First-principles data

Q: What does hybrid DFT (HSE06) give for kesterite Cu2ZnSiS4 (I-4) (using the Cu2ZnGeS4 cell parameters)?
A: The calculated E_g^dir is 2.819 eV, the orientationally averaged effective hole mass (harmonic average) is 1.207 m0, the G_H is 35.71 GPa, the Hill-averaged Young's modulus is 90.89 GPa, the elastic stiffness c11 is 96.38 GPa and the elastic stiffness c12 is 48.17 GPa.
When unstrained Cu2ZnSiS4 (wurtz-stannite, Pmn21) is measured, the smallest direct gap is 3.32 eV (300 K).